Simulation summary

We ran r2SCAN meta-GGA on 3C-SiC:Tl (F-43m, 1.56% of C sites, [Tl] = 7.6×10²⁰ cm⁻³) (ordered doping, neutral -43m-symmetry centers, lattice parameters constrained to those of the undoped r2SCAN crystal) (remark: not checked against measurements) and found that its mean radius R1 of the first coordination shell of Tl is 2.297 Å, its off-site displacement of the thallium atom is 0.00 Å, its supercell magnetic moment per dopant atom is 1.07 Bohr magnetons and its mean undoped-host bond length at the substitution site is 1.887 Å.